| Crystal | Symmetry | Case | Theory | Theoretical band gap [eV] |
|---|---|---|---|---|
| Ba2 Mg1 Rh1 | R3m | - | SCAN | 0.00 |
| Bi1 K1 O6 Sc2 | R3 | under an applied pressure of 8 GPa | HSEsol | 2.84 |
| Cl2 Cs2 F4 Pt1 | I4/mmm | - | HSE06 hybrid DFT | 3.59 |
| Sr2PtAgN | P4/mmm | - | mBEEF | 0.00 |
| P2 Pt1 Rb2 | Cmcm | - | HSE06 hybrid DFT | 1.65 |
| Bi4 Mg1 O8 | P-1 | biaxially strained by -1% in the (001) plane | GW (G0W0@HSE06) | 2.56 |
| Bi1 Br2 Sb1 Te2 | Pm | cell parameters taken from BiSbTe2I2 | HSE06+D3 | 1.64 |
| As2 Au1 Ba2 Li1 | P-6m2 | biaxially strained by -2% in the (10-10) plane | DFT (PBEsol) | 0.00 |
| K3RbCl4 | Cmmm | - | HSE06 hybrid DFT | 6.33 |
| Pt3Ge2 | P-3m1 | - | GAM | 0.00 |
| Pt2 S8 Se2 Sn3 | P3m1 | ε_[11-20] = -1%, uniaxial | HSE06+D3(BJ) | 0.94 |
| Al5 Ta1 Ti2 | Pmm2 | - | HSE06 hybrid DFT | 0.00 |
| Li2GeSe3 | Imm2 | - | rSCAN | 0.90 |
| LiYNiSi | F-43m | - | HSE06 hybrid DFT | 0.85 |
| Al1 Sc1 Zr1 | P4/nmm | - | HISS | 0.00 |
| HfZr2S2Se4 | P3m1 | at 6 GPa | r2SCAN+D3(BJ) | 0.22 |